First-principles data

## (100)-oriented PbTi3O7 surface [No. 11], terminated by a half layer of Pb, with O beneath, from the bulk band edges
hybrid DFT (HSE06) results
electron affinity χ: 2.68 eV

## CsLa(SO4)2 (cesium lanthanum sulfate) [No. 14], (10-1) facet, terminated by Cs (out of CsLaO), with O, O, O, S, LaO (out of CsLaO) and 2 O beneath, from the bulk band edges
hybrid DFT (HSE06) results
electron affinity χ: -0.28 eV